* TiRhGe (space group P63/mmc): r2SCAN meta-GGA a-axis length 4.327 Å, lattice parameter c 5.411 Å, mass density 8.456 g/cm³, mean nearest-neighbour (NN) spacing 2.567 Å
* As1 Br6 Li2 Tl1 (space group R3̄): HSE06 hybrid DFT calculated bandgap energy 3.20 eV